First-principles data

Formula & System & Theory & Remark & Shortest Rh(adsorbate)–Rh(surface) bond length [Å] & Minimum bond length from adsorbed-species carbon to surface rhodium [Å] & Minimum bond length from adsorbed-species chlorine to surface rhodium [Å] & Maximum Rh-C bond length within the adsorbate [Å] & Maximum C-O bond length within the adsorbate [Å] & Length of the Rh–Cl bond in the adsorbed state [Å] \\
\hline
RhCl(CO)2 on CO-precovered Rh(111) (7.9 CO/nm²) & simulation cell of 1.01 nm² in the surface plane & rev-vdW-DF2 & an adsorbed state may be short-lived & 2.61 & 2.05 & 2.38 & 1.98 & 1.17 & 2.42 \\